Simulation summary

compound, symmetry, functional, calculated maximum bandgap in the neighbourhood of the Fermi energy [eV], calculated ε(lowest unoccupied) − ε(highest occupied) [eV], experiment
tetragonal WO3, P4/ncc, B3LYP, 2.604, 2.604, WO3 (P21/c): band gap = 2.6 eV (bulk)